Compound & System & Method & Smallest interatomic distance between non-bonded adsorbate C and surface Ge atoms [Å] & Largest C-O bond length change, adsorbed minus free molecule [Å] \\
\hline
CO adsorbed on H-terminated Ge(100)-(2×1) with one H per dimer atom & molecular adsorption, coverage 0.78 nm⁻² & r2SCAN+rVV10 & 3.56 & 0.001 \\